Simulation summary

Calculations on an ordered monolayer of C6H6O (R-OH → RO* + ½ H2, R = phenyl) on bare RuAl(110) with BEEF-vdW on rev-vdW-DF2 geometries (remark: this kind of calculation missed its lab check; r2SCAN+rVV10's magnetism here may be an artefact; at one density or more, a ring has leant over, and binds through its carbons) yield a coverage Γ with the lowest energy per adsorbed molecule (3.19 or 3.99) of 3.19 molecules/nm².
Calculations on Zn and Hf co-doped wurtzite Al0.67Sc0.33N (4.17% and 4.17% of cation sites, respectively) (cell relaxed to zero stress, single Al28Sc16Hf2Zn2N48 SQS, all units switched together via the layered hexagonal phase) with HSE06 on r²SCAN+rVV10 geometries yield a calculated electronic band gap (at the transition state) of 2.72 eV.